Al6 S2 Se3 Te1, two-dimensional structure; r²SCAN (remark: doubtful); VBM depth below vacuum: 6.02 eV